First-principles data

L12 YPt3 [Pm-3m], +2% biaxial (001) strain at constant perpendicular cell length | r2SCAN | calculated Eg 0.00 eV
AlBNP [P3m1], +2.4% biaxial (0001) strain at constant perpendicular cell length | PW91 | calculated Eg 1.20 eV